Task: estimate the r2SCAN result for MgRuSn4 (I4/mcm).
Answer: plasma frequency 2.5 eV, rms Fermi velocity √⟨v_F²⟩ 0.45 ×10⁶ m/s, total DOS at the Fermi level (both spins) 0.25 per eV per atom, λep 0.26, electron-phonon coupling parameter for transport 0.26 and phonon energy at 50% of the integrated transport EPC strength λtr 16 meV

Task: estimate the r2SCAN result for WNiP (P-62m).
Answer: plasma frequency 2.9 eV, rms Fermi velocity √⟨v_F²⟩ 0.21 ×10⁶ m/s, total DOS at the Fermi level (both spins) 0.93 per eV per atom, λep 0.92, electron-phonon coupling parameter for transport 0.87 and phonon energy at 50% of the integrated transport EPC strength λtr 16 meV

Task: estimate the r2SCAN result for LaRhIn (P-62m).
Answer: plasma frequency 3.2 eV, rms Fermi velocity √⟨v_F²⟩ 0.35 ×10⁶ m/s, logarithmic average phonon frequency ω_log 8.5 meV, Allen–Dynes root-mean-square phonon frequency ω2 10 meV, product λ⟨ω²⟩ of electron-phonon coupling strength and mean-square phonon energy 79 meV² and median phonon energy weighted by α²F(ω)/ω 9.1 meV

Q: What does r2SCAN give for BaZnSn (P63/mmc)?
A: The plasma frequency is 1.5 eV, the rms Fermi velocity √⟨v_F²⟩ is 0.43 ×10⁶ m/s, the total DOS at the Fermi level (both spins) is 0.16 per eV per atom, the λep is 0.13, the electron-phonon coupling parameter for transport is 0.17 and the phonon energy at 50% of the integrated transport EPC strength λtr is 11 meV.

Q: What does PBEsol + spin-orbit coupling give for BaIrCuAl5 (Imm2)?
A: The plasma frequency is 4.2 eV, the rms Fermi velocity √⟨v_F²⟩ is 0.66 ×10⁶ m/s, the total DOS at the Fermi level (both spins) is 0.30 per eV per atom, the λep is 0.30, the electron-phonon coupling parameter for transport is 0.29 and the phonon energy at 50% of the integrated transport EPC strength λtr is 18 meV.

Q: What does r2SCAN give for Zr2Si (I4/mcm)?
A: The a-axis plasma energy is 2.8 eV and the Drude plasma energy ħω_p in the c direction is 4.7 eV.

Task: estimate the r2SCAN result for MgNi3B2 (P6422).
Answer: plasma frequency 1.7 eV, rms Fermi velocity √⟨v_F²⟩ 0.26 ×10⁶ m/s, logarithmic average phonon frequency ω_log 29 meV, Allen–Dynes root-mean-square phonon frequency ω2 42 meV, product λ⟨ω²⟩ of electron-phonon coupling strength and mean-square phonon energy 170 meV² and median phonon energy weighted by α²F(ω)/ω 27 meV

Task: estimate the r2SCAN result for ScCu2Si2 (I4/mmm).
Answer: a-axis plasma energy 4.7 eV and Drude plasma energy ħω_p in the c direction 4.2 eV

Task: estimate the r2SCAN result for YRh2Si2 (I4/mmm).
Answer: a-axis plasma energy 3.7 eV and Drude plasma energy ħω_p in the c direction 5.3 eV

Task: estimate the r2SCAN result for CuZr2S4 (Fd-3m).
Answer: plasma frequency 3.2 eV, rms Fermi velocity √⟨v_F²⟩ 0.45 ×10⁶ m/s, logarithmic average phonon frequency ω_log 18 meV, Allen–Dynes root-mean-square phonon frequency ω2 23 meV, product λ⟨ω²⟩ of electron-phonon coupling strength and mean-square phonon energy 260 meV² and median phonon energy weighted by α²F(ω)/ω 18 meV

Q: What does r2SCAN give for Sc2RuSi2 (C2/m)?
A: The plasma frequency is 2.1 eV, the rms Fermi velocity √⟨v_F²⟩ is 0.21 ×10⁶ m/s, the total DOS at the Fermi level (both spins) is 0.62 per eV per atom, the λep is 0.42, the electron-phonon coupling parameter for transport is 0.41 and the phonon energy at 50% of the integrated transport EPC strength λtr is 22 meV.

Q: What does PBEsol + spin-orbit coupling give for SrPtGe (P213)?
A: The plasma frequency is 2.6 eV, the rms Fermi velocity √⟨v_F²⟩ is 0.56 ×10⁶ m/s, the logarithmic average phonon frequency ω_log is 10 meV, the Allen–Dynes root-mean-square phonon frequency ω2 is 14 meV, the product λ⟨ω²⟩ of electron-phonon coupling strength and mean-square phonon energy is 41 meV² and the median phonon energy weighted by α²F(ω)/ω is 11 meV.

Task: estimate the r2SCAN result for Ca2Pt3Si (R-3m).
Answer: plasma frequency 5.0 eV, rms Fermi velocity √⟨v_F²⟩ 0.62 ×10⁶ m/s, total DOS at the Fermi level (both spins) 0.44 per eV per atom, λep 0.47, electron-phonon coupling parameter for transport 0.51 and phonon energy at 50% of the integrated transport EPC strength λtr 15 meV

Task: estimate the r2SCAN result for monoclinic MoO2 (P21/c).
Answer: plasma frequency 2.4 eV, rms Fermi velocity √⟨v_F²⟩ 0.40 ×10⁶ m/s, logarithmic average phonon frequency ω_log 43 meV, Allen–Dynes root-mean-square phonon frequency ω2 53 meV, product λ⟨ω²⟩ of electron-phonon coupling strength and mean-square phonon energy 620 meV² and median phonon energy weighted by α²F(ω)/ω 42 meV

Task: estimate the r2SCAN result for CaMg5Ga2 (Immm).
Answer: plasma frequency 4.7 eV, rms Fermi velocity √⟨v_F²⟩ 0.74 ×10⁶ m/s, logarithmic average phonon frequency ω_log 16 meV, Allen–Dynes root-mean-square phonon frequency ω2 20 meV, product λ⟨ω²⟩ of electron-phonon coupling strength and mean-square phonon energy 120 meV² and median phonon energy weighted by α²F(ω)/ω 17 meV

Task: estimate the r2SCAN result for Dy4Sb3 (I-43d).
Answer: plasma frequency 2.4 eV, rms Fermi velocity √⟨v_F²⟩ 0.25 ×10⁶ m/s, total DOS at the Fermi level (both spins) 0.95 per eV per atom, λep 0.57, electron-phonon coupling parameter for transport 0.60 and phonon energy at 50% of the integrated transport EPC strength λtr 9.7 meV

Task: estimate the r2SCAN result for Mg3Pd (P63cm).
Answer: a-axis plasma energy 5.3 eV and Drude plasma energy ħω_p in the c direction 5.5 eV

Task: estimate the PBEsol + spin-orbit coupling result for Sc3IrZn3Ge2 (P-62m).
Answer: a-axis plasma energy 3.1 eV and Drude plasma energy ħω_p in the c direction 2.9 eV

Task: estimate the r2SCAN result for HfCuSi2 (P4/nmm).
Answer: plasma frequency 4.5 eV, rms Fermi velocity √⟨v_F²⟩ 0.60 ×10⁶ m/s, total DOS at the Fermi level (both spins) 0.33 per eV per atom, λep 0.38, electron-phonon coupling parameter for transport 0.38 and phonon energy at 50% of the integrated transport EPC strength λtr 23 meV

Task: estimate the r2SCAN result for Ti4ON3 (Pm-3m).
Answer: plasma frequency 7.7 eV, rms Fermi velocity √⟨v_F²⟩ 0.67 ×10⁶ m/s, total DOS at the Fermi level (both spins) 0.47 per eV per atom, λep 1.19, electron-phonon coupling parameter for transport 1.66 and phonon energy at 50% of the integrated transport EPC strength λtr 21 meV

Q: What does r2SCAN give for LaIn2Ge (P4mm)?
A: The plasma frequency is 3.7 eV, the rms Fermi velocity √⟨v_F²⟩ is 0.68 ×10⁶ m/s, the total DOS at the Fermi level (both spins) is 0.30 per eV per atom, the λep is 0.35, the electron-phonon coupling parameter for transport is 0.34 and the phonon energy at 50% of the integrated transport EPC strength λtr is 12 meV.

Task: estimate the PBEsol + spin-orbit coupling result for HfMo2 (Fd-3m).
Answer: plasma frequency 5.1 eV, rms Fermi velocity √⟨v_F²⟩ 0.59 ×10⁶ m/s, logarithmic average phonon frequency ω_log 18 meV, Allen–Dynes root-mean-square phonon frequency ω2 21 meV, product λ⟨ω²⟩ of electron-phonon coupling strength and mean-square phonon energy 120 meV² and median phonon energy weighted by α²F(ω)/ω 22 meV

Task: estimate the r2SCAN result for La2PdCuGe4 (Amm2).
Answer: plasma frequency 3.3 eV, rms Fermi velocity √⟨v_F²⟩ 0.51 ×10⁶ m/s, total DOS at the Fermi level (both spins) 0.32 per eV per atom, λep 0.47, electron-phonon coupling parameter for transport 0.48 and phonon energy at 50% of the integrated transport EPC strength λtr 12 meV

Task: estimate the PBEsol + spin-orbit coupling result for Pd3Te2 (Cmcm).
Answer: plasma frequency 4.5 eV, rms Fermi velocity √⟨v_F²⟩ 0.51 ×10⁶ m/s, logarithmic average phonon frequency ω_log 9.1 meV, Allen–Dynes root-mean-square phonon frequency ω2 11 meV, product λ⟨ω²⟩ of electron-phonon coupling strength and mean-square phonon energy 87 meV² and median phonon energy weighted by α²F(ω)/ω 9.2 meV

Q: What does r2SCAN give for Pd3Se2 (R32)?
A: The plasma frequency is 3.4 eV, the rms Fermi velocity √⟨v_F²⟩ is 0.48 ×10⁶ m/s, the total DOS at the Fermi level (both spins) is 0.37 per eV per atom, the λep is 0.25, the electron-phonon coupling parameter for transport is 0.26 and the phonon energy at 50% of the integrated transport EPC strength λtr is 15 meV.

Task: estimate the r2SCAN result for Ta5Al3C (P63/mcm).
Answer: plasma frequency 2.9 eV, rms Fermi velocity √⟨v_F²⟩ 0.41 ×10⁶ m/s, total DOS at the Fermi level (both spins) 0.30 per eV per atom, λep 0.37, electron-phonon coupling parameter for transport 0.35 and phonon energy at 50% of the integrated transport EPC strength λtr 14 meV

Q: What does r2SCAN give for Ti6Pd7Al16 (Fm-3m)?
A: The plasma frequency is 2.7 eV, the rms Fermi velocity √⟨v_F²⟩ is 0.38 ×10⁶ m/s, the total DOS at the Fermi level (both spins) is 0.29 per eV per atom, the electron-phonon coupling parameter for transport is 0.59, the phonon energy at 50% of the integrated transport EPC strength λtr is 11 meV and the phonon energy at which the cumulative resistivity at 77 K reaches 50% of its total is 7.5 meV.

Task: estimate the PBEsol + spin-orbit coupling result for SrPt3P (P4/nmm).
Answer: a-axis plasma energy 3.1 eV and Drude plasma energy ħω_p in the c direction 4.0 eV

Q: What does r2SCAN give for Zr2CSb (P63/mmc)?
A: The a-axis plasma energy is 5.1 eV and the Drude plasma energy ħω_p in the c direction is 4.2 eV.

Task: estimate the r2SCAN result for hexagonal WC.
Answer: plasma frequency 3.1 eV, rms Fermi velocity √⟨v_F²⟩ 0.54 ×10⁶ m/s, total DOS at the Fermi level (both spins) 0.14 per eV per atom, λep 0.16, electron-phonon coupling parameter for transport 0.16 and phonon energy at 50% of the integrated transport EPC strength λtr 66 meV

Q: What does PBEsol + spin-orbit coupling give for Hf2GaN (P63/mmc)?
A: The plasma frequency is 4.0 eV, the rms Fermi velocity √⟨v_F²⟩ is 0.54 ×10⁶ m/s, the total DOS at the Fermi level (both spins) is 0.31 per eV per atom, the λep is 0.35, the electron-phonon coupling parameter for transport is 0.37 and the phonon energy at 50% of the integrated transport EPC strength λtr is 16 meV.

Q: What does r2SCAN give for MgAgAu2 (I4/mmm)?
A: The plasma frequency is 8.6 eV, the rms Fermi velocity √⟨v_F²⟩ is 1.36 ×10⁶ m/s, the total DOS at the Fermi level (both spins) is 0.27 per eV per atom, the λep is 0.27, the electron-phonon coupling parameter for transport is 0.28 and the phonon energy at 50% of the integrated transport EPC strength λtr is 8.4 meV.